With PBEsol on HSE06 geometries, we obtain for a Ge vacancy (charge 0; 4.9 Å into the Si0.5Ge0.5 from the interface; nearest its centre are Ge at 2.0 Å, Si at 2.0 Å and Ge at 2.1 Å) in a stack of Si0.5Ge0.5 biaxially strained to match the underlying Si(001) substrate (remark: atoms' shifts narrowly missed their lab check; one small model of the interface) an initial-state Ge 2p BE with the defect minus that without it, for one atom 2.0 Å from the defect center of 0.04 eV, an initial-state Si 2p BE with the defect minus that without it, for one atom 2.0 Å from the defect center of 0.40 eV, an initial-state Ge 2p BE with the defect minus that without it, for one atom 2.1 Å from the defect center of 0.06 eV, an initial-state Si 2p BE with the defect minus that without it, for one atom 2.1 Å from the defect center of 0.30 eV, an initial-state Ge 2p BE with the defect minus that without it, for one atom 3.5 Å from the defect center of 0.13 eV and a mean defect-induced chemical shift of the silicon 2p binding energy (initial state, 2 atoms at 3.6 Å from the defect centre) of 0.28 eV.